DFT results

At the r2SCAN level, Hf substituting for W in TaWMo3N5 (space group P3m1) (1 in 4) shows a cell length a of 2.891 angstrom, a length of lattice vector c of 14.26 angstrom, an average bond length at the dopant site (6 nearest neighbors) of 2.220 angstrom and a volume change per atom of 0.615 %. According to r2SCAN, a P dopant on a Te site (8-fold site) in Ni6GeTe2 (space group #107) (1 in 8) has a cell length a of 3.647 angstrom, a length of lattice vector c of 19.16 angstrom, an average bond length at the dopant site (8 nearest neighbors) of 2.250 angstrom and a volume change per atom of -1.457 %.